First-principles data

r²SCAN run on one oxygen atom introduced into the amorphous Ti35Si22N43 structure, ensemble average over cells (remark: not checked against measurements; a most stable site has a host atom moved to another place, and a lower one may have been missed; a site's energy may be too low, if the glass itself settled; a cell of the glass isn't fully settled; the settled glass's own saddles weren't calculated, which makes the barrier unsure; a learned potential made the glass) finished: zero-point correction to the activation energy of diffusion = -0.03 eV